GaP
functional: LDA
mean electronic dielectric constant ε$_∞$: 10.91
isotropically averaged refractive index n(λ → ∞): 3.303
birefringence n$_∥$ − n$_⊥$ relative to the optic axis: 0.000
lab value: electronic permittivity = 9.11 (zincblende, 300 K, derived from refractive index data), refractive index = 3.3 (300 K)

CoAu$_2$CuSn$_4$ [P2/m], +1.5% [001] uniaxial strain
functional: r2SCAN
density of states within about 0.2 eV of the Fermi energy: 0.489 states/eV per atom
strain-induced change in total energy: 1.386 meV atom⁻¹
uniaxial tensile stress (negative in compression): 1.387 GPa

SrPd$_2$As$_2$ [I4/mmm], under 2 GPa pressure
functional: PBE
lowest zone-center optical phonon frequency (negative if imaginary): 38.61 1/cm

SbGaSe2Te [P3m1]
functional: r2SCAN+D3(BJ)
a: 3.960 angstrom
lattice parameter c: 28.80 angstrom
density ρ: 6.077 g/cm³
⟨d$_{NN}$⟩: 2.765 angstrom

RbLaCrO$_4$ [Pbcm]
functional: PBE+U
ΔE$_f$: -2.7 eV/atom

Zn$_3$SSe$_2$ [P3m1], +1% [1-100] uniaxial strain, lateral dimensions fixed
functional: PBEsol
remark: without LO-TO splitting
highest Γ-point phonon frequency: 305 1/cm

SnZnTe$_2$ [P-6m2]
functional: rev-vdW-DF2
remark: doubtful: the gap is so narrow that the bands may be inverted
m$_e$*: 0.40 m_e

ZnTiI$_6$ [R-3]
functional: PBEsol
directionally averaged hole effective mass (harmonic mean): 0.334 m_e

W$_2$MoN$_3$ [Amm2], (010) in-plane biaxial strain of +3%, no out-of-plane cell relaxation
functional: BLYP
density of states within about 0.2 eV of the Fermi energy: 0.648 states/eV per atom
strain-induced change in total energy: 45.13 meV atom⁻¹
⟨σ$_∥$⟩ (tension positive): 20.23 GPa

CuAu-I ordered InGaAs$_2$
functional: PET-MAD-S 1.6+D3(BJ) (machine-learned potential)
compression modulus: 60 GPa

ZrTi$_3$O$_8$ [Cm], (100) biaxial strain, ε = -3%
functional: GFN1-xTB (tight binding)
strain-induced change in total energy: 14.01 meV atom⁻¹
⟨σ$_∥$⟩ (tension positive): -6.741 GPa

In$_3$Sn [Cm]
functional: r2SCAN
density of states within about 0.2 eV of the Fermi energy: 0.309 states/eV per atom